Computed values

We ran r2SCAN on P_Ta in a-Ta4N (mean value over the sites sampled) (remark: not checked against measurements; a learned potential made the glass; some hops differ from the host atom's; some hops don't start from their lowest state; some hops end in hardly any well; sites were chosen for an easy hop of the host's atom) and found that its excess activation energy of vacancy-mediated hopping over Ta's own (hop barrier difference less vacancy binding) is 1.36 eV.

When intact adsorbed ZrCl4 on AlN(0001) surface with three F atoms per four surface Al atoms (at a coverage of 1.00/nm²) is calculated with r2SCAN on r2SCAN+rVV10 geometries (remark: the slab has an unscreened polarization field; a bond of the surface opens), the E_vac(with adsorbate) − E_vac(without adsorbate) is 0.56 eV.

We ran PBE0-D3(BJ)/SMD//B3LYP-D4 on the aqueous cleavage of the Si-O bond of Si(OH)F2-OSiH3 (a cluster model of SiO2) by water (2 further explicit waters, in pure water, associative path) (remark: this method missed its lab check) and found that its ΔG of the reactant complex vs. separated reactants (25 °C) is 5.9 kJ mol⁻¹, its Gibbs energy of activation for TS1 measured from the separated reactants (Si-O formation and H transfer, 25 °C) is 55.1 kJ mol⁻¹, its ΔG for forming the first intermediate, an adduct, from the separate reactants at 25 °C is 34.2 kJ mol⁻¹, its ΔG(separated reactants → TS2) at 25 °C (H transfer) is 37.9 kJ mol⁻¹, its ΔG of the second intermediate vs. separated reactants (adduct, 25 °C) is 37.5 kJ mol⁻¹ and its G_rel of the 3rd TS (Si-O bond-breaking step, T = 25 °C, zero at isolated reactants) is 45.1 kJ mol⁻¹.

We ran DD-RSH-CAM on a Sn-for-As substitution (Sn_As) in Ga7AlAs8 (F-43m) (ordered-alloy host, Wyckoff position 16e, coordinated by 4 Ga atoms (mean bond length 2.46 Å)) (remark: this charge state isn't settled) and found that its nearest-neighbour Sn–Ga distance, charge state +1 is 2.56 Å and its displacement of Sn from the lattice site in charge state +1 is 0.04 Å.

We ran LC-ωPBE-D3(BJ)/SMD//B3LYP-D4 on Si–H oxidation in SiH(GeH3)(OH)–H (SiGe cluster model) by H2O2(aq) (stepwise oxidation mechanism, 3 additional explicit waters, etchant concentration 1 mol/L) (remark: this method missed its lab check) and found that its Δ‡G at 25 °C (greatest increase from the reactants or any preceding local minimum) is 144.9 kJ mol⁻¹ and its log10 of the Eyring rate constant per bond (s⁻¹) at 25 °C and 1 M etchant is -12.6.

When the third transition state in the aqueous cleavage of the Si-O bond of SiF3-OAl(OH)2(H2O) (a cluster model of a silicate of Al) by HF with H3O⁺ (3 further explicit waters, etchant at 1 mol/L, its parts already together, associative path; at this point: Si-O forms) is calculated with B3LYP-D4/C-PCM, the Si-O bond distance (bond to the leaving group) is 1.736 Å, the magnitude of the imaginary vibrational frequency is 79 cm⁻¹, the bond-forming Si–O distance is 3.010 Å and the angle between the incoming and leaving groups at the reaction center is 71 deg.

We ran r2SCAN+rVV10 on a freestanding Hf0.5Zr0.5O2 membrane with (001) faces and 6 cation layers, derived from the monoclinic P21/c polymorph (Hf/Zr alternating planes, 2×1 cell, bare surfaces, 1 Zn_Hf and 1 V_O per 53 Å² cell, dopants in the surface cation layer of the face whose vacuum level was lower before doping) (remark: not checked against measurements; the k-mesh can miss a band edge) and found that its surface ionization energy, face with the higher undoped-film vacuum level is 7.64 eV, its surface ionization energy, face with the lower undoped-film vacuum level is 7.12 eV, its EA of the face with the higher vacuum level before doping is 3.73 eV, its electron affinity at the face with the lower pre-doping vacuum level is 3.22 eV and its computed bandgap (counting any surface states) is 3.90 eV.

We ran HSE06 on a Ga-for-Al substitution complexed with a Ge-for-Al substitution (Ga_Al–Ge_Al) in corundum (alumina) (charge 0, spin 1/2, about C3 symmetry, nucleus: Ga with 6 O at 1.90 to 2.05 Å, part of the defect, 2.79 Å from the atom with the most spin) (remark: this charge is never the stable one; the isotropic part lacks core polarization) and found that its ⁶⁹Ga isotropic hyperfine coupling is -9.23 MHz and its axial hyperfine coupling constant b of ⁶⁹Ga (with A∥ = a + 2b) is 0.53 MHz.

When the gas-phase ligand-exchange reaction IrCl(CO)3 + Si2H6 → IrH(CO)3 + SiH3SiH2Cl is calculated with ωB97X-D3(BJ), the r(Ir–H) for the bond formed in the first product is 1.65 Å, the MBO(Ir–H) for the new bond in the first product is 0.78, the net atomic charge of Ir in the first product by Hirshfeld partitioning is -0.10 e, the length of the newly formed Si–Cl bond in the second product is 2.06 Å, the Mayer bond order (MBO) of the newly formed Si–Cl bond in the second product is 1.11 and the Hirshfeld charge q(Si) at the reaction site of product 2 is 0.25 e.

When the gas-phase oxidative addition Mo(EtCp)2 + H2O → MoH(EtCp)2(OH) is calculated with r2SCAN-D4//ωB97X-D3(BJ) (remark: the same calculation in ωB97M-V missed its lab check on activation energies), the Δ‡H at 298 K (singlet PES, referenced to separated reactants) is 30.6 kJ mol⁻¹.

When an Al-for-Ge substitution (Al_Ge) in alpha-quartz germanium dioxide (P3_121) (charge +1, spin 1, about C2 symmetry, nucleus: O with 2 Ge at 1.72 to 1.76 Å, 2.74 Å from the atom with the most spin, mean of 2 alike) is calculated with DD-PBE0 on HSE06 geometries, the a_iso(¹⁷O) is -2.51 MHz, the electron–nuclear dipolar coupling constant T for ¹⁷O (A∥ = A_iso + 2T) is -2.94 MHz, the CQ(¹⁷O) is -7.68 MHz and the net unpaired spin inside the atomic Voronoi polyhedron is 0.028 electrons.

When an In-for-Hf substitution complexed with a Si-for-Hf substitution (In_Hf–Si_Hf) in m-hafnium oxide (defect charge 0, electron spin 1/2, point symmetry ~C1) is calculated with HSE06 (remark: a lower, rearranged state exists), the combined contribution of all hafnium atoms to the net spin magnetisation is -0.02 electrons, the combined contribution of all indium atoms to the net spin magnetisation is 0.00 electrons, the combined contribution of all oxygen atoms to the net spin magnetisation is 1.02 electrons and the combined contribution of all silicon atoms to the net spin magnetisation is 0.00 electrons.

When the isolated Bi adatom on Cu(111) at an A step (square microfacet) is calculated with transition-state theory on PBEsol with r2SCAN+rVV10's prefactor (remark: the same calculation in r2SCAN+rVV10 missed its lab check on barriers; the prefactor is assumed, and may be tenfold off), the interlayer mass-transport rate per path, exchange mechanism, downward, at 25 °C is 1.1e+08 s⁻¹, the interlayer mass-transport rate per path, exchange mechanism, downward, at 100 °C is 6.9e+08 s⁻¹, the interlayer mass-transport rate per path, exchange mechanism, downward, at 250 °C is 5.7e+09 s⁻¹ and the interlayer mass-transport rate per path, exchange mechanism, downward, at 400 °C is 1.8e+10 s⁻¹.

We ran r2SCAN on polar orthorhombic (Pca21) ZrO2 with Sn on 6.25% of the cation sites (film orientation (111), biaxial strain +2%, alloy model: one Zr30Sn2O64 SQS, domain state: single, tensor axes: 1 = long axis, 3 = P direction from the fluorite reference) (remark: not checked against measurements) and found that its piezoelectric strain coefficient d33,f of a clamped thin film, normal to the film plane is -1.73 pm/V.

We ran rev-vdW-DF2 on the band of the C-C stretch of CH bonded to two C and Ir (mixed with the bend of CH bonded to two C and Ir; the 2nd highest in wavenumber of 3 such; one mode per cell) at the reacting site after the step RuCp2 → Ru(C5H5)* + C5H5* on uncovered (111) face of iridium (supercell cross-section 1.0 nm²) (remark: such values missed their lab check in r2SCAN+rVV10; the product may have lower forms) and found that its harmonic frequency ω is 1242 cm⁻¹.

When the breaking of the Si-N bond by HF2⁻(aq) in SiN_x modeled as the cluster Si(NH2)2F-NHSiH3 (6 additional explicit water molecules, 1 M etchant, associative mechanism) is calculated with PBE0-D3(BJ)/SMD//B3LYP-D4 (remark: this method missed its lab check), the ΔG_TS2 relative to the free reactants (Si-O bond forming, T = 25 °C) is 23.8 kJ mol⁻¹ and the relative free energy of TS3 (2 H transfers, 25 °C, isolated reactants = 0) is 16.0 kJ mol⁻¹.